Simulation summary

Compound; Space group; Theory; Net magnetic moment [μB/atom]
LaB12; Fm-3m; r2SCAN meta-GGA; 0.0
BaCr2VO6; No. 12; r2SCAN+U; 0.0
BaLuAgTe3; Cmcm; r2SCAN meta-GGA; 0.0
CaBi2Ta2O9; No. 12; r2SCAN+rVV10; 0.0
Y2Ir3Al; No. 166; r2SCAN meta-GGA; 0.0
Ag3Au3Sn10P12; R3m; r2SCAN+rVV10; 0.0
TiRuAs; P-62m; r2SCAN+rVV10; 0.0
TiNbRu2; No. 225; GGA-PBEsol; 0.0
B2 AgF; -; r2SCAN+rVV10; 0.0
Zn2Be3Si5N10; No. 7; HSE06 hybrid DFT; 0.0
Cu2MgNb2O8; No. 12; r2SCAN+U; 0.0
Cs2CaP2O6; No. 166; r2SCAN+rVV10; 0.0